DFT results

Crystal & Symmetry & Method & DOS at E$_F$ [per eV per atom] \\
\hline
Ce$_6$Mg$_{23}$Ge & Fm-3m, cubic & r2SCAN meta-GGA & 0.69 \\